First-principles data

Formula & System & Method & Remark & Result \\
\hline
amorphous Si3N4 with 4.3 NH2 and 4.3 NH per nm² & reaction [C3H4F3S]* + MoO2Cl2 → Cl* + [C3H4F3S]MoO2Cl at a full inhibitor layer of CF3C2H4SH (bound by CF3C2H4SH + NH2* → C3H4SF3* + NH3; 3.4 per nm²), 1.16 nm² cell, gas at 10 Pa & transition-state theory on r2SCAN+rVV10 & not checked against measurements; from a constrained structure, not a true saddle; its edge-sharing tetrahedra may be unusually reactive; one patch of a glass that a learned potential made; the slab has a lower form; the true top may be higher; with estimated vibrations & log₁₀ of the net reaction rate per surface site (s⁻¹) at 250 °C, side reactions ignored 0.9; log₁₀ of the net reaction rate per surface site (s⁻¹) at 400 °C, side reactions ignored 0.6; log₁₀ of the net reaction rate per surface site (s⁻¹) at 550 °C, side reactions ignored 0.5 \\
2×1-reconstructed Si(100) with both atoms of each dimer terminated by one H apiece & reaction MoOF4 → MoOF4* (in which the surface's Si-H bond parts), 1.18 nm² cell, gas at 10 Pa & transition-state theory on r2SCAN+rVV10 & this method missed its lab check on sticking probabilities; a higher saddle may lie on the way; a spin crossing wasn't calculated; an electron probably moves on adsorption; its electronic state is in doubt; other bonds change too; the path was followed in a higher electronic state; with estimated vibrations & log₁₀ of the net reaction rate per surface site (s⁻¹) at 150 °C, side reactions ignored -9.8; log₁₀ of the net reaction rate per surface site (s⁻¹) at 250 °C, side reactions ignored -7.8; log₁₀ of the net reaction rate per surface site (s⁻¹) at 350 °C, side reactions ignored -6.4; log₁₀ of the net reaction rate per surface site (s⁻¹) at 450 °C, side reactions ignored -5.6 \\
bare TiN(100) & reaction HfCp(OMe)3 → Hf(C5H5)(OMe)2* + OMe* (HfCp(OMe)3 = (cyclopentadienyl)trimethoxohafnium), 1.16 nm² cell, gas at 10 Pa & transition-state theory on r2SCAN+rVV10 & this method missed its lab check on sticking probabilities; crowded by its periodic images; the product can fall back, so it assumes a further step that takes 1 s & log₁₀ of the net reaction rate per surface site (s⁻¹) at 150 °C, side reactions ignored -7.6; log₁₀ of the net reaction rate per surface site (s⁻¹) at 250 °C, side reactions ignored -5.9; log₁₀ of the net reaction rate per surface site (s⁻¹) at 350 °C, side reactions ignored -4.8; log₁₀ of the net reaction rate per surface site (s⁻¹) at 450 °C, side reactions ignored -4.0 \\
methylated amorphous SiO$_2$ with 2.8 Si-CH$_3$/nm² and 1.4 OH/nm² (model of SiOCH) & reaction O-H* + MoCl5 → O-MoCl4* + HCl at a full inhibitor layer of acetic acid (bound by AcOH + OH* → C2H3O2* + H2O; 0.7 per nm²), 1.45 nm² cell, gas at 10 Pa & transition-state theory on rev-vdW-DF2//r2SCAN+rVV10 & not checked against measurements; one patch of a glass that a learned potential made; the slab may have a lower form; with estimated vibrations & log₁₀ of the net reaction rate per surface site (s⁻¹) at 250 °C, side reactions ignored -16.3; log₁₀ of the net reaction rate per surface site (s⁻¹) at 400 °C, side reactions ignored -12.9; log₁₀ of the net reaction rate per surface site (s⁻¹) at 550 °C, side reactions ignored -10.7 \\
amorphous HfO$_2$ film surface with an areal OH density of 6.7/nm² & reaction Ru(tmm)(CO)3 → Ru(tmm)(CO)2* + CO (Ru(tmm)(CO)3 = tricarbonyl(trimethylenemethane)ruthenium) at a full inhibitor layer of bis(dimethylamino)dimethylsilane (bound by SiMe2(NMe2)2 + H* → SiC4H12N* + C2H7N; 1.7 per nm²), less one molecule per cell,, 1.19 nm² cell, gas at 10 Pa & transition-state theory on optB88-vdW//r2SCAN+rVV10 & not checked against measurements; a spectator ligand has slipped on or left its metal; one patch of a glass that a learned potential made; with estimated vibrations & log₁₀ of the net reaction rate per surface site (s⁻¹) at 150 °C, side reactions ignored -8.1; log₁₀ of the net reaction rate per surface site (s⁻¹) at 250 °C, side reactions ignored -6.5; log₁₀ of the net reaction rate per surface site (s⁻¹) at 350 °C, side reactions ignored -5.4 \\
amorphous Al2O3 with 7.2 OH per nm² & reaction O-H* + AlMe2(OiPr) → O-AlMe(OiPr)* + CH4 (AlMe2(OiPr) = isopropoxodimethylaluminium) at a full inhibitor layer of bis(dimethylamino)dimethylsilane (bound by SiMe2(NMe2)2 + H* → SiC4H12N* + C2H7N; 1.8 per nm²), less one molecule per cell,, 1.11 nm² cell, gas at 10 Pa & transition-state theory on r2SCAN+rVV10 & not checked against measurements; one patch of a glass that a learned potential made; the slab has a lower form; with estimated vibrations & log₁₀ of the net reaction rate per surface site (s⁻¹) at 150 °C, side reactions ignored 4.4; log₁₀ of the net reaction rate per surface site (s⁻¹) at 250 °C, side reactions ignored 4.3; log₁₀ of the net reaction rate per surface site (s⁻¹) at 350 °C, side reactions ignored 4.3 \\
clean (110) surface of molybdenum & reaction Mo(PhEt)2 → Mo(PhEt)* + PhEt* (Mo(PhEt)2 = bis(ethylbenzene)molybdenum) at a full inhibitor layer of butanal (bound by butanal → C4H7O* + ½ H2; 5.9 per nm²), less one molecule per cell,, 1.54 nm² cell, gas at 10 Pa & transition-state theory on rev-vdW-DF2//r2SCAN+rVV10 & not checked against measurements; a structure isn't fully relaxed; from a constrained structure, not a true saddle; the final products' energy is unknown; the inhibitors move aside, over an unknown barrier; with estimated vibrations & log₁₀ of the net reaction rate per surface site (s⁻¹) at 150 °C, side reactions ignored -91.0; log₁₀ of the net reaction rate per surface site (s⁻¹) at 250 °C, side reactions ignored -73.8; log₁₀ of the net reaction rate per surface site (s⁻¹) at 350 °C, side reactions ignored -62.1 \\
amorphous Ta2O5 with 4.7 OH per nm² & reaction MoOCl4 → MoOCl3* + Cl* (with one of the surface's O pulled off it and onto the Mo), 1.27 nm² cell, gas at 10 Pa & transition-state theory on optB88-vdW//r2SCAN+rVV10 & r2SCAN+rVV10 missed its lab check on sticking probabilities; a lower path may exist; includes a surface proton's move; one patch of a glass that a learned potential made; other bonds change too; the product can fall back, so it assumes a further step that takes 1 s; the slab has a lower form; with estimated vibrations & log₁₀ of the net reaction rate per surface site (s⁻¹) at 150 °C, side reactions ignored 1.8; log₁₀ of the net reaction rate per surface site (s⁻¹) at 250 °C, side reactions ignored 1.3; log₁₀ of the net reaction rate per surface site (s⁻¹) at 350 °C, side reactions ignored 0.0; log₁₀ of the net reaction rate per surface site (s⁻¹) at 450 °C, side reactions ignored -1.9 \\
clean (0001) surface of ruthenium & reaction HfCl4 → HfCl3* + Cl* at a full inhibitor layer of butanethiol (bound by BuSH → C4H9S* + ½ H2; 5.7 per nm²), less one molecule per cell,, 1.57 nm² cell, gas at 10 Pa & transition-state theory on r2SCAN+rVV10 & not checked against measurements; from a constrained structure, not a true saddle; the product can fall back, so it assumes a further step that takes 1 s; the top may be a constrained point on the way into the layer; with estimated vibrations & log₁₀ of the net reaction rate per surface site (s⁻¹) at 150 °C, side reactions ignored -4.2; log₁₀ of the net reaction rate per surface site (s⁻¹) at 250 °C, side reactions ignored -3.8; log₁₀ of the net reaction rate per surface site (s⁻¹) at 350 °C, side reactions ignored -4.9 \\
clean (110) surface of tungsten & reaction Ru(tmm)(CO)3 → C7H5O3Ru* + H* (by C-H scission; Ru(tmm)(CO)3 = tricarbonyl(trimethylenemethane)ruthenium) at a full inhibitor layer of trimethoxy(propyl)silane (bound by Si(nPr)(OMe)3 → SiC5H13O2* + CH2O* + ½ H2; 2.0 per nm²), 1.48 nm² cell, gas at 10 Pa & transition-state theory on r2SCAN+rVV10 & not checked against measurements; an unconfirmed saddle; assumes that the H is carried off; the inhibitors move aside, over an unknown barrier; with estimated vibrations & log₁₀ of the net reaction rate per surface site (s⁻¹) at 150 °C, side reactions ignored -16.2; log₁₀ of the net reaction rate per surface site (s⁻¹) at 250 °C, side reactions ignored -13.8; log₁₀ of the net reaction rate per surface site (s⁻¹) at 350 °C, side reactions ignored -12.0 \\
NH$_2$/OH/NH-terminated amorphous Si$_2$N$_2$O (1.7, 3.4 and 3.4 groups/nm², respectively) & reaction N-H* + PCl3 → N-PCl2* + HCl, 1.18 nm² cell, gas at 10 Pa & transition-state theory on optB88-vdW//r2SCAN+rVV10 & r2SCAN+rVV10 missed its lab check on sticking probabilities; its edge-sharing tetrahedra may be unusually reactive; one patch of a glass that a learned potential made; the adsorbed by-product has given its proton to another atom; the saddle covers only part of the step; the slab has a lower form & log₁₀ of the net reaction rate per surface site (s⁻¹) at 150 °C, side reactions ignored -4.9; log₁₀ of the net reaction rate per surface site (s⁻¹) at 250 °C, side reactions ignored -4.2; log₁₀ of the net reaction rate per surface site (s⁻¹) at 350 °C, side reactions ignored -3.7; log₁₀ of the net reaction rate per surface site (s⁻¹) at 450 °C, side reactions ignored -3.3 \\
Cu$_2$O(100) with 5.6 bridging OH/nm² (model of native copper oxide) & reaction O-H* + CoCp2 → O-Co(C5H5)* + CpH (CoCp2 = bis(cyclopentadienyl)cobalt), 1.43 nm² cell, gas at 10 Pa & transition-state theory on r2SCAN+rVV10 & this method missed its lab check on sticking probabilities; a spin crossing wasn't calculated; its electronic state is in doubt & log₁₀ of the net reaction rate per surface site (s⁻¹) at 150 °C, side reactions ignored -5.6; log₁₀ of the net reaction rate per surface site (s⁻¹) at 250 °C, side reactions ignored -4.8; log₁₀ of the net reaction rate per surface site (s⁻¹) at 350 °C, side reactions ignored -4.2; log₁₀ of the net reaction rate per surface site (s⁻¹) at 450 °C, side reactions ignored -3.7 \\